Calculated properties

According to a mean-field microkinetic model on r2SCAN+rVV10//rev-vdW-DF2 (worse than guessing on published processes), thermal ALD of TiSi₂ films on a (021)-oriented, Si-terminated C49-TiSi₂ substrate (axes a < c < b) by successive exposures to Ti(CH₃)Cl₃ and SiH₂Cl₂ (doses: 10 Pa for 2 s then 100 Pa for 10 s, with 5 s purges) (remark: this model missed its lab check; the model has no sink for the precursor's carbon, so any that stays limits growth; some by-products' volatility is assumed; saturation is unsure, as dense layers rebuild the surface; no growth of TiSi2, with solid SiC favoured; that may be false, as this functional puts deposition too far uphill) has a net Si growth per cycle (100 °C) of 0.00 atoms/nm² and a net Ti growth per cycle (100 °C) of 0.00 atoms/nm².